SevenNet-l3i5 (machine-learned potential) run on TaWCo4 [P-3m1], (10-10) surface, 8.1 Å film finished: E_surf = 2.4 J m-2
GFN1-xTB (tight binding) run on platinum(II) sulfide [P42/m], Hf_Pt defect (site 1 of 3), 1 in 16 finished: computed E_LUMO − E_HOMO = 0.000 eV
HISS run on ordered Nb0.5Ta0.5W [Immm] finished: cell volume per atom = 17 Å³/atom
r²SCAN run on Sc3Pd2Al3Si [P-62m], (10-10) surface, 18.4 Å film finished: work function Φ = 3.5 eV